Simulation summary

Within r2SCAN, a Ga atom (bonded to 4 O at 1.81 to 1.89 Å) in amorphous In-Ga oxide (In:Ga = 1:2) (defect-free, quenched sample 6) (remark: such values missed their lab check; a learned potential made the glass) is found to have a quadrupole coupling C_Q of ⁷¹Ga of 20.5 MHz and a field-gradient asymmetry η of 0.68. A vacancy of Ca in CaF2 [Fm-3m] (net spin 1 μB at charge -1 and 0 μB at charge -2) was studied in r2SCAN (remark: such values missed their lab check), where its effective phonon energy (charge -1, along the -1/-2 configuration coordinate) equals 33 meV, its relaxation energy (charge -2, from the geometry of charge -1) equals 3.18 eV, its Huang Rhys factor (charge -2, from the geometry of charge -1) equals 92, its effective phonon energy (charge -2, along the -1/-2 configuration coordinate) equals 32 meV and its emission width at 0 K (electron capture at charge -1) equals 0.96 eV. the gas-phase dissociative ionization e⁻ + ScCp2Br → ScCp2 + Br⁺ + 2 e⁻ was studied in B2GP-PLYP-D3(BJ)//ωB97X-D3(BJ) (remark: not checked against measurements), where its thermochemical threshold energy at 0 K equals 16.23 eV. a CuInP<sub>2</sub>S<sub>6</sub>-type CuInP<sub>2</sub>Se<sub>6</sub> monolayer (biaxial strain ε = +2%, optimized from a polar starting geometry, P↑) was studied in r2SCAN+rVV10 (remark: not checked against measurements), where its lattice constant equals 6.544 Å, its thickness between its outer atomic planes equals 3.48 Å, its out-of-plane 2D polarization (positive upward) equals 3.31 pC/m, its electrostatic potential step (vacuum above minus below) equals 0.374 V and its mean in-plane 2D stress (positive if tensile) equals 1.54 N/m. The reaction Al* + 3 F* + 2 iPrOH(g) → Al vacancy + AlF(OiPr)2(g) + 2 HF(g) at a top Al atom (originally bonded to 3 F and 3 O) on α-Al<sub>2</sub>O<sub>3</sub>(0001) slab with a fluorinated surface holding 10.2 F per nm² (reconstructed surface, 1.37 nm² cell) was studied in rev-vdW-DF2//r2SCAN+rVV10 (remark: r2SCAN+rVV10 missed its lab check on which materials etch; the surface has many rebuilt forms, and lower ones may exist), where its overall reaction energy per atom removed equals 5.00 eV. Intact adsorbed TiF4 on α-SiO<sub>2</sub>(0001) (quartz) with 9.7 geminal Si–OH groups per nm² (adsorption density 0.70 nm⁻²) was studied in r2SCAN on r2SCAN+rVV10 geometries, where its shift of the vacuum level by the adsorbate (relative to the adsorbate-free surface) equals 0.59 eV. A C atom (in C5H7O2; bonded to O and 2 C; one of 2 alike) of reacted acetylacetone (enol) (split into C5H7O2 (on Hf) and H (on N)) on aminated m-HfO<sub>2</sub>(001) with 3.8 bridging NH<sub>2</sub>/nm² and 3.8 bridging OH/nm² (adsorption density 0.95 nm⁻²) was studied in r2SCAN ΔSCF on r2SCAN+rVV10 geometries (remark: not checked against measurements; the surface is metastable, as it has a lower form; other products may be lower; less sure, as electrons probably drifted into a level that the hole pulls down), where its core-level C 1s binding-energy shift (relative to C bonded to O and 2 C in gaseous Hacac, C-O 1.25 Å, C-C 1.43 to 1.50 Å) equals -0.99 eV and its final-state (screening) part of the C 1s shift (relative to C bonded to O and 2 C in gaseous Hacac, C-O 1.25 Å, C-C 1.43 to 1.50 Å) equals -1.61 eV. The etch reaction CuCl(s) + en(g) → CuCl(en)(g) (en = ethylenediamine) of CuCl(s) [F-43m] was studied in rev-vdW-DF2//r2SCAN+rVV10 (remark: only r2SCAN+rVV10 has a lab check's verdict), where its overall reaction energy per atom removed equals 0.24 eV. initially clean rutile GeO<sub>2</sub>(110) with 3.7 adsorbed HBr molecules per nm² (periodic surface cell, 1.07 nm² in area) was studied in r2SCAN+rVV10 (remark: sensitive to the slab's thickness), where its highest occupied level of the slab's upper half (relative to vacuum) equals -7.05 eV and its lowest unoccupied level of the slab's upper half (relative to vacuum) equals -4.92 eV. the RuCl3F + HF → RuCl2F2 + HCl protolysis transition state in the gas phase (singlet-state reaction) was studied in ωB97X-D3(BJ) (remark: spin-contaminated), where its H-Cl distance (forming bond) equals 1.48 Å and its H-Cl Mayer bond order (forming bond) equals 0.58. The band of the N-H stretch of NH bonded to two Si (one mode per cell) at the reacting site after the step N-H* + B2H6 → N-B2H5* + H2 on (0001)-oriented β-Si<sub>3</sub>N<sub>4</sub> with 6.0 NH<sub>2</sub> and 6.0 NH surface species per nm² (computational cell 1.5 nm² in area) was studied in rev-vdW-DF2 (remark: not checked against measurements; the product may have lower forms), where its infrared intensity (per cell, field normal to the surface) equals 13 km/mol. The etch step (*C)3CH + CF3(g) → (*C)3C• + CHF3(g) (CF3• taking H) on H-covered diamond(111) at 1 monolayer (H : top C = 1:1) (simulation box with 0.88 nm² in-plane area) was studied in transition-state theory on r2SCAN+rVV10 (remark: this method missed its lab check on barriers; semilocal DFT tends to lower or remove radicals' barriers), where its log10 of the rate of crossing the barrier in s⁻¹ (from the gas at 1 Torr, per free site, 25 °C) equals 3.9, its log10 of the rate of crossing the barrier in s⁻¹ (from the gas at 1 Torr, per free site, 250 °C) equals 3.2, its log10 of the rate of crossing the barrier in s⁻¹ (from the gas at 1 Torr, per free site, 600 °C) equals 3.1, its log10 of the rate constant of crossing the barrier in s⁻¹ (from the adsorbed state, 25 °C) equals 11.0 and its log10 of the rate constant of crossing the barrier in s⁻¹ (from the adsorbed state, 250 °C) equals 11.4.